First-principles data

compound	space group	system	functional	remark	result
Al3 Ni2	P-3m1	unsupported 0.42-nm-thick nanosheet with (10-10) faces, made, 4 atomic layers, both faces Al-terminated, 300 K, current along [1-210]	RPBE on rescaled r2SCAN geometries	not checked against measurements; very sensitive to the Fermi level	ballistic conductance per unit width at E − E_F = -0.2 eV 1.99 G₀/nm; ballistic conductance per unit width at E − E_F = -0.1 eV 1.03 G₀/nm; ballistic conductance per unit width at E − E_F = +0.1 eV 4.59 G₀/nm; ballistic conductance per unit width at E − E_F = +0.2 eV 4.83 G₀/nm
gaseous Os(C14H15)(C5Me5) (C14H15 has SMILES Cc1c2c(c(C)[c-]3cccc13)CCC2)	-	from the crystal with space group P-1, 2 formula units per primitive cell, hypothetical packing copied from the Ru analogue	rev-vdW-DF2	-	dipole moment 0.86 D; harmonic frequency of the softest vibrational mode 12 1/cm; d_avg(Os–C) 2.203 Å
diamond-cubic germanium	Fd-3m	S–H complex (S_Ge–H_i), at the measured lattice, charge +1, C3v symmetry, atom: the defect's S, with 1 H and 3 Ge as neighbours	r²SCAN	the cell may be too small	Einstein frequency along the stiffest axis (all other atoms fixed) 272 1/cm; second-highest vibrational wavenumber from the single-atom partial Hessian (all other atoms frozen) 272 1/cm; Einstein-oscillator wavenumber ν̃_E for one atom vibrating along its axis of smallest force constant in an otherwise rigid lattice 160 1/cm
a-InGaO (In:Ga = 2:1)	-	H atom (neighbours Ga at 1.80 Å (which has 4 O), In at 1.97 Å (4 O), In at 2.41 Å (5 O); nearest O at 2.43 and 2.58 Å) at an O vacancy holding one H (charge -1; as H on metal; the missing O was bonded to 2 In and 1 Ga; nearest metals Ga at 1.9 Å, In at 2.2 Å, In at 2.3 Å, In at 3.0 Å and In at 3.6 Å)	HSE06 on r2SCAN geometries	such values missed their lab check, which had only other elements; a learned potential made the glass; it may ionize in a larger cell; metals trap two of the electrons, and in HSE06 such forms are almost never as stable as charge +1; includes a lasting rearrangement of the glass	²H quadrupole coupling constant C_Q 0.037 MHz; quadrupole asymmetry parameter η 0.81
ordered Hf0.5Zr0.5O2	Pc	W–H complex (W_Hf–H_i), polar orthorhombic phase, Hf and Zr in alternate (001) planes, charge +1, C1 symmetry, local vibrational mode: the 2nd highest of 3, a bend or wag of H across its bond to O	PBEsol at r2SCAN's lattice	-	vibrational frequency in the harmonic approximation 964 1/cm
reaction CuCl* + H* → Cu* + HCl* on Al-terminated θ-CuAl2(001) precovered with 19.2 H per nm²	-	1.46 nm² cell	optB88-vdW//rev-vdW-DF2	the same calculation in rev-vdW-DF2 missed its lab check on clean surfaces' barriers; the surface itself rearranges; the layer rearranges into a higher form than its reference, and a lower one may exist; the clean surface's value is doubtful	transition-state destabilization relative to the clean surface, both energies referenced to the gas (positive = less stable) 0.41 eV
InP(110) surface, no adsorbates or surface termination groups	-	reaction H2O → OH* + H* (dissociative adsorption), 1.47 nm² cell	transition-state theory on rev-vdW-DF2//r2SCAN+rVV10	r2SCAN+rVV10 missed its lab check on barriers	log10 of the rate coefficient in s⁻¹ for crossing the barrier out of the adsorbed state at 300 °C 2.3; log10 of the rate coefficient in s⁻¹ for crossing the barrier out of the adsorbed state at 400 °C 3.8
a-InGaZnO (In:Ga:Zn = 1:2:1)	-	O atom (neighbours Ga at 1.82 Å (which has 4 O), Ga at 1.88 Å (4 O), In at 2.15 Å (5 O)), defect-free, quenched sample 7, 1 eV broadening, energy scale calibrated to ZnO's measured peak	r2SCAN with a full core hole	such values missed their lab check; a learned potential made the glass	O K-edge absorption onset at a cross section of 0.25 Mb 532.29 eV; intensity-weighted mean energy of the O K-edge absorption (528–548 eV) 538.72 eV; X-ray absorption peak energy E_p (O K edge, 1st of 4 peaks) 533.5 eV; O K-edge absorption peak energy (2nd of 4 peaks) 537.2 eV; O K-edge absorption peak energy (3rd of 4 peaks) 540.1 eV; energy of the 4th of 4 peaks in the oxygen K-edge X-ray absorption spectrum 545.1 eV
intermediate for Ge-O bond breaking in wet etching of SiGe by aqueous HF2⁻ (cluster model Ge(SiH3)3-OH)	-	3 further explicit waters, etchant at 1 mol/L, associative path; at this point: adduct	ωB97M-V/SMD//B3LYP-D4	-	Ge–O(leaving group) Wiberg bond index 0.16; IAO charge on the central Ge atom 0.36 e; partial charge on the leaving oxygen from intrinsic atomic orbital analysis -0.80 e; Ge-F Wiberg bond order (new bond) 0.47
amorphous In-Ga oxide (In:Ga = 1:2)	-	O atom (bonded to 1 In and 2 Ga; 2.44 Å from the defect) at interstitial H (charge +1; as a hydroxyl; nearest metals Ga at 2.4 Å, In at 2.6 Å, Ga at 3.1 Å, Ga at 3.2 Å and In at 3.2 Å)	LAK on r2SCAN geometries	such values missed their lab check; a learned potential made the glass; includes a lasting rearrangement of the glass	C_Q(¹⁷O) 4.58 MHz
a-InGaZnO (In:Ga:Zn = 2:1:2)	-	Ga atom (bonded to 4 O at 1.81 to 1.86 Å), defect-free, quenched sample 6	r²SCAN	such values missed their lab check; a learned potential made the glass	quadrupole interaction constant C_Q of the ⁷¹Ga nucleus -12.0 MHz; quadrupole asymmetry parameter η 0.33
HfF4 (100)	-	ligand transfer F* + Sn(acac)2 → acac* + SnF(acac), which hands acac to a top Hf atom (originally bonded to 6 F), 1.52 nm² cell	HSE06-D3(BJ)//r2SCAN+rVV10	not checked against measurements	ΔE of the deepest bound state found vs. the separated reactants -3.02 eV; reaction energy from the strongest-bound state located to the separated products 1.64 eV
polar o-HfO2 co-doped on the cation sublattice with La (6.25%) and W (3.12%)	-	stress-free, one quasi-random Hf29La2WO64 cell, single domain, axis 1 the long one and 3 along the polarization as counted from fluorite	GGA-PBEsol	not checked against measurements	stiffness tensor element c11 340 GPa; stiffness tensor element c22 375 GPa; stiffness tensor element c33 363 GPa; stiffness tensor element c23 129 GPa; stiffness tensor element c13 109 GPa; stiffness tensor element c12 138 GPa
amorphous In-Ga oxide (In:Ga = 3:1)	-	In atom (neighbours O at 1.99, 2.01, 2.08 and 2.13 Å; nearest metal Ga at 3.14 Å; 2.59 Å from the defect) at interstitial H (charge +1; as a hydroxyl; nearest metals Ga at 2.5 Å, In at 2.6 Å, In at 2.9 Å, In at 3.0 Å and In at 3.1 Å)	r²SCAN	such values missed their lab check, which had only other elements; a learned potential made the glass	QCC C_Q for In-115 -242 MHz; quadrupole asymmetry parameter η 0.78
InGaZnO4 in the R3m structure with 11.1% As occupancy of the Zn positions (dopant density 1.4×10²¹ cm⁻³)	-	crystal with Ga and Zn in separate layers, periodic array of neutral dopants, at the undoped r2SCAN lattice, site symmetry 1, no spin-orbit coupling	HSE06 on r2SCAN geometries	not checked against measurements; another form is close in energy, and other methods may prefer it	root-mean-square matrix element for electron scattering by dopants, multiplied by the cell volume, at wavevector transfer 0.73 Å⁻¹ and 1.51 eV from the band edge 92 eV Å³
monocation [Bi(NO3)2(H2O)4]⁺ in water solution	-	distorted dodecahedral, singlet, ligand bound by 4 O; ligand, in any protonation state: nitrate	ωB97M-V/SMD//B3LYP-D4 with no outer waters	-	intrinsic atomic orbital (IAO) charge of the Bi atom 1.84 e; mean IAO group charge of a coordinated NO3 unit -0.73 e; mean net charge per inner-sphere water molecule in the intrinsic atomic orbital basis 0.16 e; IAO charge on the most positive H 0.439 e
F doping on the O site in an amorphous Al2O3 capacitor stack with Ru(0001) electrodes on both sides	-	4.3 Å from the electrode's outer plane at interface 1, in the amorphous Al2O3, at a site bonded to 3 Al, 10.5×10¹³ per cm²	r²SCAN	one site in one model; another charge is nearly as low	number of electrons transferred from the defect to the electrode (Bader) 0.50; q_B(F), the net Bader charge -0.92 e; shortest bond distance from the F atom, to a neighboring Al 1.850 Å
F-terminated α-cristobalite SiO2(101) (4.9 F/nm²)	-	surface F atom (bonded to Si, and to Zr of the adsorbate; 0.5 Å below the adsorbate-free surface's top heavy atom) beside intact adsorbed Zr(NMe2)4, coverage 0.61 per nm²	r2SCAN+rVV10	at best metastable, as a reacted form is lower	bonded F–Si distance 1.81 Å; distance from surface F to the bonded Zr atom of the adsorbate 2.28 Å
otherwise clean Si(001)-(2×1) surface	-	reaction CH3* + H* → CH4(g) (recombinative desorption) at facing atoms of two dimer rows (Ge-CH3 and Ge-H), 2.36 nm² cell	HSE06-D3(BJ)//r2SCAN+rVV10	r2SCAN+rVV10 missed its lab check on barriers; a bare dimer is flat rather than buckled in some state; a state with two lone dangling bonds may have a lower, spin-polarized form; its electronic state is in doubt	reverse activation barrier measured from the adsorbed final state 1.23 eV
amorphous SiO2 with one OH group to six Si (modelled as Si36O75H6)	-	reaction Si-O + CH3OH → Si-OCH3 + H-O of one molecule with one Si-O bond, at one 1.61 Å bond picked as typical, with the attacked Si bonded to 4 O, and the leaving O to 2 Si at an angle of 156° to the bond	r2SCAN+rVV10	this method missed its lab check on reaction energies; the glass is a bond-switching model	reaction free energy ΔG (T = 25 °C, p = 1 bar for each gas) 1.22 eV; reaction free energy ΔG (T = 400 °C, p = 1 bar for each gas) 1.88 eV; reaction free energy ΔG (T = 900 °C, p = 1 bar for each gas) 2.72 eV
an extra Sn atom in amorphous ZrO2	-	mean over cells' lowest sites	HSE06 on r2SCAN geometries	not checked against measurements; a learned potential made the glass	(2+/0) level relative to the valence band maximum 4.10 eV
4H-SiC	P63mc	O on C's site next to interstitial H, on the quasi-cubic site of C, net spin 1 μB at charge 0 and 0 μB at charge -1, in a metastable form at charge 0	r²SCAN	one charge would lose its carrier to a band; this method missed its lab check	(0/-) level relative to the valence band maximum 2.61 eV; (0/-) level's depth below the conduction band minimum 0.00 eV
the reaction HCOOH* → CHOH* + O* on Mo(321) precovered with 1.8 acac per nm²	-	1.67 nm² cell, acac: acetylacetonate	rev-vdW-DF2	this method missed its lab check on clean surfaces' barriers; the layer has a lower arrangement that the search missed	intrinsic activation energy of the surface step, from the adsorbed reactant 0.58 eV; reverse activation energy relative to the separately adsorbed products 1.71 eV
interstitial H in amorphous In-Mg oxide (In:Mg = 5:1)	-	Fermi level at the conduction band minimum, against ½H2	HISS	a learned potential made the glass; not checked against measurements	standard deviation of the defect formation energy across sites (q = +1) 0.24 eV; standard deviation of E_form across sites for q = -1 (only the hydride included at q = -1) 0.33 eV
the reaction ZrCl3* → ZrCl2* + Cl* on Al-terminated D023-ZrAl3(110)	-	-	rev-vdW-DF2	this method missed its lab check	intrinsic activation energy of the surface step, from the adsorbed reactant 0.39 eV
antipolar o-Hf0.5Zr0.5O2 (Pbca) with 9.38% of cation sites occupied by Ga and 9.38% by P	-	stress-free, one quasi-random Hf13Zr13Ga3P3O64 cell	r2SCAN+rVV10	-	average Bader charge per Ga atom 2.00 e; average Bader charge per Hf atom 2.73 e; average Bader charge per Zr atom 2.68 e; average Bader charge per P atom 3.82 e; average Bader charge per O atom -1.37 e
second intermediate in the aqueous cleavage of the Si-N bond of Si(OSi(OH)3)(OH)2-NHSiH3 (a cluster model of nitride with silica on it) by water (helped by NH3)	-	3 further explicit waters, etchant at 1 mol/L, associative path; at this point: adduct	ωB97M-V/SMD//B3LYP-D4	-	Si–N(leaving group) Wiberg bond index 0.35; IAO charge on the central Si atom 1.86 e; partial charge on the leaving nitrogen from intrinsic atomic orbital analysis -0.93 e
adsorbed CHOH on Me-amd-precovered (2.4 nm⁻²) Ru(10-15)	-	1.69 nm² cell, Me-amd: N,N'-dimethylacetamidinate	optB88-vdW//rev-vdW-DF2	the same calculation in rev-vdW-DF2 missed its lab check on clean surfaces	formation energy taking CH4(g), H2O(g) and H2(g) as reference states 1.01 eV
cobalt	Fm-3m	in shear on (111) along [-1-12], other stresses relaxed	GGA-PBEsol	-	small-strain shear modulus 91 GPa
β-gallium(III) oxide	C2/m	Cl–Zn complex (ClO–ZnGa), charge +1, spin 1/2, on the Ga site with 4 O at a mean 1.84 Å and the O site with 3 Ga at a mean 1.91 Å, about C1 symmetry, nucleus: Cl with 1 Zn at 2.31 Å and 2 Ga at 2.35 to 2.37 Å, part of the defect, 3.18 Å from the atom with the most spin	r2SCAN on HSE06 geometries	-	C_Q(³⁵Cl) 13.3 MHz; atomic spin population (Voronoi partitioning) 0.004 electrons
corundum (aluminum oxide)	-	Y–vacancy complex (YAl–VO), in its lowest form at each charge	DD-r2SCAN	the supercell may bias an open shell's anisotropy; not checked against measurements	change in formation energy per unit tensile biaxial strain in the (001) plane for charge state +1 with the Fermi level at the valence band maximum -267 meV/%; strain sensitivity of the defect formation energy under [100] uniaxial tensile stress, signed minimum over orientations (q = +1, Fermi level at VBM) -112 meV/%; max. dE_f/dε over orientations (uniaxial stress ∥ [100], tensile ε > 0, q = +1, E_F = E_VBM) -70 meV/%
A-type lanthana	-	Cr replacing La (CrLa), net spin 3 μB at charge 0 and 4 μB at charge -1	HISS + one-dimensional multiphonon theory with HSE06 coupling	one vibration describes it poorly; the host also self-traps holes; from an extrapolated curve; other routes probably dominate; such values missed their lab check badly, and real capture can be far faster	hole capture cross-section σ_p at 300 K via direct multiphonon emission, defect charge q = -1 before capture 7.7e-23 cm²